F on O's site in amorphous Ga-Zn oxide (Ga:Zn = 1:1) (Fermi level at the conduction band minimum, against ½F2 and ½O2) was studied in DD-PBE0 (remark: a learned potential made the glass; not checked against measurements), where its standard deviation of the formation energy over sites, charge state +1 equals 0.33 eV. Within r²SCAN, V_O in a-In-Al-Zn-O (In:Al:Zn = 3:1:2) (EF = E_CBM, μ = ½E(O2)) (remark: a learned potential made the glass; not checked against measurements) is found to have a standard deviation of the formation energy over sites, charge state +2 of 0.67 eV. V_O in a-In-Sn-Zn-O (In:Sn:Zn = 1:1:1) (EF = E_CBM, μ = ½E(O2)) was studied in HISS (remark: a learned potential made the glass; not checked against measurements), where its standard deviation of the formation energy over sites, charge state +2 equals 0.86 eV. H interstitial in 5:1:6 (In:Ga:Zn) amorphous In-Ga-Zn oxide (EF = E_CBM, μ = ½E(H2)) was studied in HSE (remark: a learned potential made the glass; not checked against measurements), where its standard deviation of the formation energy over sites, charge state +1 equals 0.20 eV. Within HISS, an O vacancy in amorphous In-Zn oxide (In:Zn = 5:1) (Fermi level at the conduction band minimum, against ½O2) (remark: a learned potential made the glass; not checked against measurements) is found to have a standard deviation of the formation energy over sites, charge state +2 of 0.65 eV. interstitial hydrogen in amorphous indium titanium oxide (In:Ti = 5:1) (EF = E_CBM, μ = ½E(H2)) was studied in HISS (remark: a learned potential made the glass; not checked against measurements; single trapped electrons weren't searched, and may be lower in hybrids), where its standard deviation of the formation energy over sites, charge state +1 equals 0.30 eV and its site-to-site standard deviation of the defect formation energy (q = -1, hydride only for q = -1) equals 0.31 eV.